DFT results

Within r2SCAN+rVV10, YSe$_{2}$Cl$_{2}$ in C2/m, #12 is found to have a minimum Se–Se interatomic distance of 2.27 Å and a minimum Y–Cl interatomic distance of 2.61 Å.

Within r2SCAN, Cu$_{3}$Ni in P6$_{3}$/mmc, #194 is found to have a magnitude of e²qQ/h at the Cu site of 3.47 MHz and a highest zero-field quadrupole resonance frequency of the Cu nuclei of 1.90 MHz.